Calculated properties

## AlCl₃(ads) on Al₃Ti(110) with Al termination
rev-vdW-DF2 results
remark: this method missed its lab check on binding energies
free energy of adsorption with harmonic vibrational contributions at 200 °C and 10 Pa: -0.81 eV
free energy of adsorption with harmonic vibrational contributions at 300 °C and 10 Pa: -0.57 eV
free energy of adsorption with harmonic vibrational contributions at 400 °C and 10 Pa: -0.32 eV

## Al(CH3)I2 adsorbed on Al-terminated Al3Ta(110)
optB88-vdW//rev-vdW-DF2 results
remark: the same calculation in rev-vdW-DF2 missed its lab check on binding energies
free energy of adsorption with harmonic vibrational contributions at 200 °C and 10 Pa: -0.78 eV
free energy of adsorption with harmonic vibrational contributions at 300 °C and 10 Pa: -0.50 eV
free energy of adsorption with harmonic vibrational contributions at 400 °C and 10 Pa: -0.22 eV

## HCl/TiSi(210) adsorption system (Si-terminated surface, crystal axes chosen so that b < c < a)
r2SCAN+rVV10//rev-vdW-DF2 results
remark: the same calculation in rev-vdW-DF2 missed its lab check on binding energies
free energy of adsorption with harmonic vibrational contributions at 200 °C and 10 Pa: 0.50 eV
free energy of adsorption with harmonic vibrational contributions at 300 °C and 10 Pa: 0.71 eV
free energy of adsorption with harmonic vibrational contributions at 400 °C and 10 Pa: 0.90 eV

## Al(acac)I2 adsorbed on Al/Sc-terminated Al₃Sc(111), acac: acetylacetonate
r2SCAN+rVV10//rev-vdW-DF2 results
remark: the same calculation in rev-vdW-DF2 missed its lab check on binding energies
free energy of adsorption with harmonic vibrational contributions at 200 °C and 10 Pa: -0.78 eV
free energy of adsorption with harmonic vibrational contributions at 300 °C and 10 Pa: -0.47 eV
free energy of adsorption with harmonic vibrational contributions at 400 °C and 10 Pa: -0.15 eV